{"compound": "HfTiSe3Te", "space_group": "P21/m", "method": "r2SCAN+rVV10", "electronic DOS in a window of about ±0.4 eV centered on the Fermi energy [states/eV per atom]": 0.247}